r2SCAN on r2SCAN+rVV10 geometries gives a surface Si atom (bonded to 4 Ni and Si, and to C of the adsorbate; 0.2 Å above the adsorbate-free surface's top heavy atom; one of 2 alike) beside intact adsorbed C2H2 on bare Pnma-NiSi(010) (shortest cell edge along b) (coverage 0.89 × 10¹⁴ cm⁻²) (remark: the thin slab distorts; the surface is metastable, as it has a lower form) a Bader charge of Si (ground state) of 0.92 e and a Bader charge of Si (with the core hole, counting its charge) of 0.04 e. r2SCAN meta-GGA gives a H interstitial defect neighboring substitutional Ti on the Si site in beta-trisilicon tetranitride (charge -1, atom: Si with 4 N at 1.65 to 1.74 Å, 3.0 Å from the defect) a Bader charge of Si (ground state) of 3.09 e and a change in the Bader charge of Si (from the perfect crystal) of 0.01 e. r2SCAN on r2SCAN+rVV10 geometries predicts that a surface Si atom (bonded to H and 3 Si; level with the surface's top heavy atom; one of 9 alike) of Si(111), with one H on each top Si atom has a Bader charge of Si (ground state) of 0.69 e and a Bader charge of Si (with the core hole, counting its charge) of -0.79 e. r2SCAN on r2SCAN+rVV10 geometries gives a Si atom (in SiH2; bonded to 2 H, and to 2 O and Zr of the surface) of reacted SiH2I2 (split into SiH2 (on O and Zr), I (on Zr) and I (with no bond to the surface)) on hydroxyl-covered monoclinic ZrO2(-111) with a bridging OH density of 4.5 × 10¹⁴ cm⁻² (coverage 0.75 × 10¹⁴ cm⁻²) (remark: other products may be lower) a Bader charge of Si (ground state) of 2.92 e, a Bader charge of Si (with the core hole, counting its charge) of 2.52 e and an adsorbate's gain of Bader electrons with the core hole (which overstates the charge transfer) of 0.44. r2SCAN meta-GGA gives Si diffusing interstitially in hexagonal titanium diboride (P6/mmm, #191) a Bader charge of Si (at the transition state) of 1.04 e, a magnetic moment of Si (at the transition state) of 0.0 μB, a relaxation volume (at the transition state) of 19.0 Å³, a shortest Si-B distance (at the transition state) of 1.92 Å and a shortest Si-Ti distance (at the transition state) of 2.04 Å. r2SCAN meta-GGA gives Si on N's site at the I1 stacking fault on (0001) in InN (P63mc) (charge -1) a Bader charge of Si (on the site nearest the fault plane) of -0.58 e, a distance from Si to its nearest atom (on the site nearest the fault plane) of 2.43 Å, a Bader charge of Si (far from the fault) of -0.60 e and a distance from Si to its nearest atom (far from the fault) of 2.427 Å. r2SCAN meta-GGA gives Si diffusing interstitially in cubic tantalum(IV) carbide (Fm-3m, #225) a Bader charge of Si (at the transition state) of 2.27 e, a magnetic moment of Si (at the transition state) of 0.0 μB, a relaxation volume (at the transition state) of 20.4 Å³, a shortest Si-C distance (at the transition state) of 1.75 Å and a shortest Si-Ta distance (at the transition state) of 2.16 Å. r2SCAN on r2SCAN+rVV10 geometries gives a surface Si atom (bonded to 3 O, and to C of the adsorbate; 2.3 Å below the adsorbate-free surface's top heavy atom) beside reacted CO (turned into C2H3O (with CH3 from the slab, on Si)) on CH3-terminated α-cristobalite SiO2(101) (4.9 Si-CH3/nm²) (coverage 0.61 × 10¹⁴ cm⁻²) (remark: other products may be lower) a Bader charge of Si (ground state) of 3.12 e and a Bader charge of Si (with the core hole, counting its charge) of 2.95 e. r2SCAN on r2SCAN+rVV10 geometries gives a Si atom (bonded to 2 Cl, and to 3 Ru of the surface) of intact adsorbed SiCl2 on Ru(0001) (clean surface) (coverage 0.99 × 10¹⁴ cm⁻²) (remark: at best metastable, as a reacted form is lower) a Bader charge of Si (ground state) of 1.57 e, a Bader charge of Si (with the core hole, counting its charge) of 0.69 e and an adsorbate's gain of Bader electrons with the core hole (which overstates the charge transfer) of 1.46. r2SCAN on r2SCAN+rVV10 geometries predicts that a surface Si atom (bonded to 3 Co and Si, and to N of the adsorbate; 0.1 Å above the adsorbate-free surface's top heavy atom) beside intact adsorbed Zr(NEtMe)4 on bare CoSi2(111), ending in a Si-Co-Si trilayer (coverage 0.91 per nm²) has a Bader charge of Si (ground state) of 0.91 e and a Bader charge of Si (with the core hole, counting its charge) of 0.07 e. r2SCAN on r2SCAN+rVV10 geometries predicts that a Si atom (bonded to N and 3 C) of intact adsorbed SiMe3(NMe2) on hydroxylated anatase TiO2(001), with 4.7 terminal OH per nm² (coverage 0.78 per nm²) (remark: the real surface's full reconstruction is left out; at best metastable, as a reacted form is lower) has a Bader charge of Si (ground state) of 2.84 e, a Bader charge of Si (with the core hole, counting its charge) of 2.05 e and an adsorbate's gain of Bader electrons with the core hole (which overstates the charge transfer) of 0.13. r2SCAN on r2SCAN+rVV10 geometries gives a surface Si atom (bonded to O and 3 N; 2.1 Å below the surface's top heavy atom) of amorphous Si2N2O with 1.7 NH2, 3.4 OH and 3.4 NH per nm² (remark: one small patch, and a learned potential made the glass; the surface is metastable, as it has a lower form) a Bader charge of Si (ground state) of 3.12 e and a Bader charge of Si (with the core hole, counting its charge) of 3.12 e. r2SCAN meta-GGA predicts that a vacancy of Hf next to interstitial H in HfSiO4 (I41/amd) (charge -3) has a Bader charge of Si (one atom 2.8 Å from the defect's centre) of 3.19 e, a Bader charge of Si (one atom 3.0 Å from the defect's centre) of 3.19 e, a Bader charge of O (one atom 3.1 Å from the defect's centre) of -1.46 e, a Bader charge of Hf (one atom 3.2 Å from the defect's centre) of 2.72 e, a Bader charge of Si (one atom 3.3 Å from the defect's centre) of 3.19 e and a Bader charge of O (mean over 2 atoms 3.6 Å from the defect's centre) of -1.49 e. r2SCAN on r2SCAN+rVV10 geometries gives a Si atom (in H8NSi3; bonded to 2 H and N, and to O of the surface) of reacted trisilylamine (split into H8NSi3 (on O) and H (on Ga)) on OH-terminated amorphous InGaZnO4 (6.9 OH nm⁻²) (coverage 0.86 × 10¹⁴ cm⁻²) (remark: one small patch, and a learned potential made the glass; the surface is metastable, as it has a lower form; other products may be lower) a Bader charge of Si (ground state) of 2.90 e, a Bader charge of Si (with the core hole, counting its charge) of 2.52 e and an adsorbate's gain of Bader electrons with the core hole (which overstates the charge transfer) of 0.27. r2SCAN meta-GGA gives substitutional N on the C site neighboring substitutional As on the Si site in 4H-carborundum (4H polytype, charge 0, on the Si site with 4 C at 1.88 to 1.89 Å and the C site with 4 Si at 1.88 to 1.90 Å, atom: Si with 1 N at 1.77 Å and 3 C at 1.86 to 1.90 Å, 1.8 Å from the defect) a Bader charge of Si (ground state) of 2.81 e and a change in the Bader charge of Si (from the perfect crystal) of 0.07 e. r2SCAN on r2SCAN+rVV10 geometries gives a Si atom (in ClSi; bonded to Cl, and to 3 Rh of the surface) of reacted SiH3Cl (split into ClSi (on Rh) and 3 × H (on Rh)) on bare Rh(111) (coverage 1.01 per nm²) (remark: other products may be lower) a Bader charge of Si (ground state) of 1.70 e, a Bader charge of Si (with the core hole, counting its charge) of 0.69 e and an adsorbate's gain of Bader electrons with the core hole (which overstates the charge transfer) of 1.78. r2SCAN on r2SCAN+rVV10 geometries gives a surface Si atom (bonded to Si and 2 Ge, and to O of the adsorbate; level with the adsorbate-free surface's top heavy atom) beside reacted benzaldehyde (turned into C7H7O (with H from the slab, on Si)) on H-terminated Si0.5Ge0.5(100)-(2×1) (one H per dimer atom) (coverage 0.82 × 10¹⁴ cm⁻²) (remark: one random arrangement of the alloy; other products may be lower) a Bader charge of Si (ground state) of 1.06 e and a Bader charge of Si (with the core hole, counting its charge) of 0.20 e. r2SCAN on r2SCAN+rVV10 geometries gives a Si atom (bonded to 3 H and N; one of 2 alike) of intact adsorbed trisilylamine on pristine (0001) facet of α-phase Al2O3 (coverage 0.73 × 10¹⁴ cm⁻²) (remark: at best metastable, as a reacted form is lower) a Bader charge of Si (ground state) of 2.73 e, a Bader charge of Si (with the core hole, counting its charge) of 2.01 e and an adsorbate's gain of Bader electrons with the core hole (which overstates the charge transfer) of 0.12. r2SCAN on r2SCAN+rVV10 geometries gives a surface Si atom (bonded to 2 Si and 4 Ti, and to Sn of the adsorbate; 0.1 Å below the adsorbate-free surface's top heavy atom) beside reacted Sn(NMe2)4 (split into C2H6NSn (on Si and Ti), 2 × C2H6N (on Ti) and C2H6N (on Si)) on bare TiSi2 (001) substrate (C54 phase) (coverage 0.64 × 10¹⁴ cm⁻²) (remark: the thin slab distorts; the surface is metastable, as it has a lower form; other products may be lower) a Bader charge of Si (ground state) of -0.72 e and a Bader charge of Si (with the core hole, counting its charge) of -1.25 e. r2SCAN meta-GGA predicts that an extra Si atom in amorphous Ru37Ta37N26 (relaxed from the largest voids, mean over sites) (remark: a learned potential made the glass) has a Bader charge of Si (at rest) of 1.22 e, a Bader volume of Si (at rest) of 9.8 Å³, a magnetic moment of Si (at rest) of 0.0 μB and a distance from Si to its nearest atom (at rest) of 1.88 Å. r2SCAN (VASP) gives Si substituting for Al at an intrinsic stacking fault (ISF) on (111) in cubic aluminium antimonide (F-43m, #216) (in the q = +1 charge state) a Bader charge of Si (on the site nearest the fault plane) of 0.2 e, a shortest Si-Sb distance (on the site nearest the fault plane) of 2.629 Å, a displacement of Si off its site (on the site nearest the fault plane) of 0.00 Å, a Bader charge of Si (far from the fault) of 0.2 e, a shortest Si-Sb distance (far from the fault) of 2.630 Å and a displacement of Si off its site (far from the fault) of 0.00 Å. r2SCAN on r2SCAN+rVV10 geometries predicts that a Si atom (bonded to N and 3 C) of intact adsorbed SiMe3(NMe2) on Al(111) (clean surface) (coverage 0.91 × 10¹⁴ cm⁻²) has a Bader charge of Si (ground state) of 2.84 e. r2SCAN on r2SCAN+rVV10 geometries predicts that a Si atom (in ClH2Si; bonded to 2 H and Cl, and to 2 N of the surface) of the adsorbed product of the step N-H* + SiH2Cl2 → N-SiH2Cl* + HCl on AlN(10-10) slab with each top Al terminated by a single NH2 and each top N by a single H (coverage 1.08 × 10¹⁴ cm⁻²) (remark: the product may have lower forms) has a Bader charge of Si (ground state) of 2.82 e, a Bader charge of Si (with the core hole, counting its charge) of 2.24 e and an adsorbate's gain of Bader electrons with the core hole (which overstates the charge transfer) of 0.54. r2SCAN meta-GGA gives substitutional Si on the Sc site in cubic scandium trialuminide (Pm-3m, #221) a Bader charge of Si of -1.19 e, a magnetic moment of Si of 0.0 μB, a relaxation volume of -1.7 Å³ and a shortest Si-Al distance of 2.78 Å.